Computed values

TiNbCo₄ in F4̄3m, #216, under biaxial strain of -0.75% in the (001) plane | PBE | volume 12 Å³ per atom
otavite (CdCO₃), (0001) biaxial strain, ε_∥ = +4.5%, ε_⊥ = 0 | PBEsol | theoretical smallest direct gap 3.040 eV
CuNi₂AuSn₂ in P3̄m1, #164, using the CuPd₂AuSn₂ cell parameters | LDA | density of states within about 0.2 eV of the Fermi level 0.423 states/eV per atom
full-Heusler FeCo₂Ge | r2SCAN (remark: doubtful) | density of states within about 0.2 eV of the Fermi level 0.154 states/eV per atom | spin polarisation near the Fermi level 93.35 %
Ta₂WMoP₄ in Pmm2, #25 | PBEsol | energy of formation -0.8 eV per atom
Zr₃Si₃N₈ in P6̄, #174 | r2SCAN | mean electron mass 0.47 electron masses
rock-salt NbC | PW91 (remark: without LO-TO splitting) | top optical phonon 515 cm⁻¹ [lab value: zone-centre TO phonon 17 THz (zone-centre optical mode, TO and LO not distinguished)]
Ni₃Fe in R3̄m, #166 | r2SCAN | net moment 1.2 μB per atom [lab value: Ni3Fe (Cu3Au type, Pm-3m): saturation moment per atom 1.2 μB (ordered, approximate)]
Cu2GaScO4 in P-3m1 | PBEsol | theoretical smallest direct gap 1.532 eV
Mn₃AlC in Pm3̄m, #221, at 10 gigapascals | r2SCAN (remark: doubtful) | volume 12 Å³ per atom
Sn2Ge5Si5 in P3m1, +3% uniaxial strain along [11-20], other dimensions held | MACE-MPA-0 (machine-learned potential) | energy relative to the unstrained cell 7.201 meV/atom | uniaxial stress, positive in tension 3.105 GPa
CuAlTe2, sheet, +3% uniaxial strain in its plane, at right angles to a shortest lattice vector | GLLB-SC | theoretical band gap 1.9 eV
Na₃AsSe₃ in P2₁3, #198, under biaxial strain of +2.4% in the (001) plane | PET-MAD-S 1.6 (machine-learned potential) | volume 26 Å³ per atom
Nb₂S₅ in Pbam, #55 | rSCAN (remark: doubtful: it includes the strain energy of another functional's geometry) | energy of formation -0.7 eV per atom
Sc3TiO6 in P-62m | PBEsol | theoretical band gap 0.0 eV
CrMnO3 in R3 | PET-OMat-S (machine-learned potential) | lowest optical phonon at the zone centre (negative if imaginary) 169.8 cm⁻¹